Calculated properties

* tetragonal Zr5RuFe4 (space group P4/mmm), (101)-oriented surface, slab thickness = 6.2 Å: HSE calculated VBM–CBM gap 0.00 eV
* monoclinic Zr2Co2Ga (space group C2/m): GGA-PBEsol (remark: doubtful: it relaxed to a cell whose proportions differ from the given one's by over 8%) calculated VBM–CBM gap 0.00 eV
* tetragonal SrPbBaBN3 (space group I4/mmm): HSE calculated VBM–CBM gap 0.87 eV
* tetragonal Ir4Pt5 (space group I4/mmm), (100)-oriented surface, slab thickness = 4.1 Å: HSE calculated VBM–CBM gap 0.00 eV
* Co3RhCu4Al8 (space group Imm2): HSE calculated VBM–CBM gap 0.00 eV
* Ga6P2As3Sb (space group Cm): mBEEF calculated VBM–CBM gap 0.71 eV
* Ag3CuAl3 (space group I4mm): HSE calculated VBM–CBM gap 0.00 eV
* orthorhombic Hf3P (space group Cmcm), (010)-oriented surface, slab thickness = 10.2 Å: HSE calculated VBM–CBM gap 0.00 eV
* orthorhombic SrAu2SnSe4 (space group I222), (010)-oriented surface, slab thickness = 11.8 Å: HSE calculated VBM–CBM gap 1.92 eV
* tetragonal YPd5Al2 (space group I4/mmm): WC calculated VBM–CBM gap 0.00 eV
* orthorhombic SnGe6SeS4Te2 (space group Imm2): GGA-PBEsol calculated VBM–CBM gap 0.00 eV
* trigonal Fe2Co3Pd3 (space group P3m1), (11-20)-oriented surface, slab thickness = 6.6 Å: HISS calculated VBM–CBM gap 0.00 eV